{"compound": "4H-SiC", "space_group": "P63mc", "system": "interstitial F next to interstitial O, 4H polytype, charge 0, spin 1/2, about Cs symmetry, nucleus: Si with 1 O at 1.75 Å, 1 F at 1.80 Å and 3 C at 1.89 Å, 2.72 Å from the atom with the most spin", "method": "r2SCAN on HSE06 geometries", "remark": "this charge is never the stable one; the isotropic part lacks core polarization", "isotropic part of the ²⁹Si hyperfine tensor [MHz]": -42.8, "silicon-29 dipolar hyperfine coupling constant (A∥ − A_iso)/2 [MHz]": -4.61}
{"compound": "Mo(110) slab, initially bare, with S surface coverage of 3.6 atoms per square nanometre", "system": "reaction S(g) → S(surface), 0.84 nm² slab cell", "method": "r2SCAN+rVV10", "remark": "this method missed its lab check", "mean differential reaction energy over the range from zero to this coverage [eV]": -6.55}
{"compound": "gas-phase reaction AlMe2Cl → AlMeCl + Me", "method": "a collision-limit estimate on r2SCAN-D4//PBE0-D3(BJ)", "remark": "not checked against measurements", "common logarithm of an upper bound on the high-pressure-limit rate constant in s⁻¹ at 200 °C": -17.3, "common logarithm of an upper bound on the high-pressure-limit rate constant in s⁻¹ at 300 °C": -11.2, "common logarithm of an upper bound on the high-pressure-limit rate constant in s⁻¹ at 400 °C": -6.8}
{"compound": "In-Ga-O in the amorphous phase (In:Ga at. ratio 1:1)", "system": "In atom (with a share of the trapped electrons; neighbours O at 2.07, 2.21, 2.31 and 2.58 Å; nearest metal Ga at 2.70 Å; 2.06 Å from the defect) at an O vacancy holding one H (charge -1; as H on metal; the missing O was bonded to 4 In; nearest metals In at 2.1 Å, In at 2.3 Å, In at 2.3 Å, In at 2.6 Å and Ga at 3.1 Å)", "method": "r²SCAN", "remark": "a learned potential made the glass; it may ionize in a larger cell; metals trap two of the electrons, and in HSE06 such forms are almost never as stable as charge +1", "gain ΔN_s in sphere-integrated s-state occupation, referenced to the same atom in the defect-free system": 0.20}
{"compound": "bond scission of adsorbed CHNC(CH3)NC that gives CNC(CH3)NC* and H* on ruthenium (0001)", "method": "optB88-vdW//rev-vdW-DF2", "remark": "not checked against measurements", "reaction energy at infinite separation of the adsorbed species [eV]": -0.22}
{"compound": "interstitial O at the coincidence interface of Al3Sc(111) with N-terminated WC-type TaN(0001)", "system": "one solute atom per 0.87 nm², matched at 1:4 surface cells, rotated by 0°, TaN strained by -1.6% and -1.6%", "method": "r²SCAN", "remark": "this method missed its lab check; an idealized interface, with no sites tried inside the TaN; the fracture surfaces are metastable; the conductor would break within itself first", "change in ideal work of separation per segregant atom, Rice-Wang thermodynamic model, segregant on the TaN fracture surface (negative if embrittling) [eV]": 1.08, "ΔW_sep (solute on the TaN fracture surface) [J/m2]": 0.20}
{"compound": "amorphous In-Ga-Zn oxide (In:Ga:Zn = 3:1:2)", "system": "O atom (bonded to 2 In and 2 Zn; 3.40 Å from the defect) at interstitial H (charge -1; as H on metal; nearest metals In at 1.8 Å, In at 2.0 Å, In at 2.8 Å, In at 3.0 Å and In at 3.4 Å)", "method": "HSE06 on r2SCAN geometries", "remark": "such values missed their lab check; a learned potential made the glass; usually not the lowest form at this charge; includes a lasting rearrangement of the glass", "¹⁷O QCC (C_Q) [MHz]": 2.97}
{"compound": "reaction of the OH⁻ anion with SiH2(OH)–GeH3 (model compound for SiGe) that cleaves the Si–Ge linkage in water", "system": "extra explicit waters: 3, etchant: 1 M, mechanism: associative", "method": "ωB97M-V/C-PCM//B3LYP-D4", "remark": "this method missed its lab check; ωB97M-V's barriers for Ge and SiGe are far above those from measured etch rates", "free energy of activation ΔG_act (25 °C, max. rise from reactants or any prior minimum) [kJ mol⁻¹]": 54.8, "per-bond log10 TST rate (rate in s⁻¹) for 1 M etchant at T = 25 °C": 3.2}
{"compound": "amorphous In-Ga-Zn-O (In:Ga:Zn = 3:1:1)", "system": "In atom (bonded to 5 O; to 6 O without the defect; 2.52 Å from the defect) at an O vacancy (charge +2; the missing O was bonded to 2 In, 1 Ga and 1 Zn; nearest metals Zn at 2.1 Å, In at 2.5 Å, In at 2.5 Å, Ga at 2.7 Å and In at 3.5 Å)", "method": "r²SCAN", "remark": "not checked against measurements; a learned potential made the glass; includes a lasting rearrangement of the glass; without the cell's charged background, about 0.2 eV higher per unit of positive charge; with the core hole its sign may differ", "In 1s binding energy shift without final-state effects, relative to the In average in the defect-free film [eV]": -0.05, "defect-induced initial-state shift in the In 1s binding energy of the same atom [eV]": 0.28}
{"compound": "Sn on Ga's site with added H near the interface of amorphous Al2O3 on amorphous InGa3Zn2O8", "system": "6.3 Å into the amorphous InGa3Zn2O8 from interface 1", "method": "HSE06", "remark": "one site in one model; a metastable level; the glass itself may hold the carrier; this method missed its lab check", "+1/0 CTL referenced to the VBM of amorphous InGa3Zn2O8 [eV]": 2.17}
{"compound": "bond scission of adsorbed BHCl2 that gives BHCl* and Cl* on iridium (111)", "method": "harmonic transition-state theory on RPBE//rev-vdW-DF2", "decadic logarithm of the forward rate coefficient in s⁻¹ at 200 °C": 11.0, "decadic logarithm of the forward rate coefficient in s⁻¹ at 300 °C": 11.4, "decadic logarithm of the forward rate coefficient in s⁻¹ at 400 °C": 11.6, "log10 of the reverse rate coefficient in s⁻¹ per surface site at 300 °C, for unit coverages of the reacting species": 7.9, "log10 of the reaction probability per incident gas molecule at 300 °C": -4.9}
{"compound": "reaction of MoO2I2 with HCOOH to form MoO2(HCOO)I and HI in the gas phase", "method": "ωB97M-V//ωB97X-D3(BJ)", "κ_Eck at 100 °C for the highest-lying TS": 1, "κ_Eck at 200 °C for the highest-lying TS": 1, "κ_Eck at 300 °C for the highest-lying TS": 1, "κ_Eck at 400 °C for the highest-lying TS": 1}
{"compound": "the aqueous cleavage of the Si-H bond of Si(OSiH3)3-H (a cluster model of silicon's native oxide) by NH3", "system": "3 further explicit waters, etchant at 1 mol/L, associative path", "method": "r2SCAN-D4/SMD//B3LYP-D4", "remark": "this method missed its lab check", "free energy of activation ΔG_act (25 °C, max. rise from reactants or any prior minimum) [kJ mol⁻¹]": 110.3, "per-bond log10 TST rate (rate in s⁻¹) for 1 M etchant at T = 25 °C": -6.5}
{"compound": "bond scission of adsorbed CH4 that gives CH3* and H* on rhodium (211)", "method": "r2SCAN+rVV10//rev-vdW-DF2", "remark": "the same calculation in rev-vdW-DF2 missed its lab check; the slab's lower magnetic state isn't used", "activation barrier relative to the adsorbed reactant [eV]": 0.48, "E_TS − E(gas-phase reactant) [eV]": 0.11}
{"compound": "gas-phase reaction Si(CH3)3(OCH3) + Si(NH2)4 → Si(CH3)3(NH2) + Si(NH2)3(OCH3)", "system": "second reactant: a molecular model of an amino group; surface modeled: silicon nitride", "method": "ωB97X-D3(BJ)", "r_Si–N (new bond in product 1) [Å]": 1.73, "Mayer bond order (MBO) of the newly formed Si–N bond in the first product": 1.15, "Hirshfeld charge of Si in the first product [e]": 0.41, "new Si–O bond length in the second product [Å]": 1.65, "second-product Mayer bond order for the newly created Si–O bond": 1.14, "Hirshfeld charge of the silicon atom in the second product [e]": 0.49}
{"compound": "α-quartz silica", "space_group": "P3221, No. 154", "system": "F substituting for O complexed with a vacancy on the O sublattice (F_{O}–V_{O}), charge 0, spin 1/2, about C1 symmetry, nucleus: O with 2 Si at 1.62 to 1.65 Å, 1.65 Å from the atom with the most spin, the higher in isotropic coupling's size of 2 such", "method": "HSE06", "¹⁷O Fermi contact term [MHz]": -12.2, "b(¹⁷O) in A∥ = a + 2b [MHz]": -9.31, "e²qQ/h for ¹⁷O [MHz]": -5.33, "η_Q": 0.38, "atomic spin population (Voronoi partitioning) [electrons]": 0.054, "PAW-sphere s spin population of the atom [electrons]": 0.002}